PET-OMat-S (machine-learned potential) gives MnCoS₂(11-20) surface [No. 166] (slab thickness = 3.4 Å) a γ_surf of 0.5 J/m^2.

PET-OMat-S+D3(BJ) (machine-learned potential) predicts that In₄NP₂As(11-20) surface [No. 160] (slab thickness = 4.1 Å) has a γ_surf of 0.6 J/m^2.